Compound; Symmetry; System; Theory; Remark; Result
Ta8HfVB12; C2/m; -; r2SCAN; -; volume 11 Å³/atom
La2AgSi; P21/m; (010) surface, 4.4 Å film; r2SCAN; -; density of states within about 0.2 eV of the Fermi level 0.630 states/eV per atom
Zr3Ni4Ge2Si2; Immm; -; LDA (VWN); -; density of states within about 0.4 eV of the Fermi level 0.416 states/eV per atom
Ta2Mo2CN; P-3m1, #164; O_C, on 1 of 4 sublattice sites; r2SCAN; -; substitution energy -0.9 eV
ZrCoSi; Pnma; Ta substituting for Zr, 1 in 8; r2SCAN; -; density of states within about 0.4 eV of the Fermi level 0.640 states/eV per atom
KSnH; P-1, #2; In_Sn, on 1 of 12 sublattice sites; vdW-DF-cx; -; "net spin moment of the cell 1 μB; largest spin moment on one atom 0.301 μB"
(001) Mn6Co5Ni surface; Immm, #71; 12.0 Å thick film; BEEF-vdW; doubtful: it includes the strain energy of another functional's geometry; surface energy 2.5 J/m2
Cu5Hg2Ga; Fmmm; -; HSE06; -; volume 15 Å³/atom
LiCrGe2O6; C2/c; (001) surface, 5.1 Å film; r2SCAN+rVV10; -; magnetic moment 0.3 μB/atom
GeS2; P4_2/nmc, #137; Re_Ge, on 1 of 8 sublattice sites; r2SCAN; doubtful: the moment doesn't fit the electron count, so bands are partly filled on this k-mesh; "net spin moment of the cell 0.852 μB; largest spin moment on one atom 0.413 μB"
Y3RhPd2InSn2; Amm2; (110) surface, 7.1 Å film; HISS; -; theoretical band gap 0.0 eV
Li3NbO4; P2/c; Pb substituting for Li (site 2 of 3), 1 in 12; TM; doubtful: it includes the strain energy of another functional's geometry; substitution energy 6.0 eV
PdNi7; P4/mmm; Cu substituting for Ni (site 2 of 4), 14.3% Cu; r2SCAN; -; "density of states within about 0.4 eV of the Fermi level 1.137 states/eV per atom; spin polarisation near the Fermi level -71.51 %; net spin moment of the cell 4.621 μB; largest spin moment on one atom 0.862 μB"
(10-10) AgTlO2 surface; R-3m, #166; 9.9 Å thick film; r2SCAN; -; surface energy 1.0 J/m2
V3Pd2; I4/mmm, #139; Ti_V (13-fold site), on 1 of 15 sublattice sites; r2SCAN+SOC; -; density of states within about 0.4 eV of the Fermi level 0.869 states/eV per atom
(001) Ru5PdGa6 surface; Immm, #71; 19.1 Å thick film; vdW-DF3-opt1; -; theoretical band gap 0.0 eV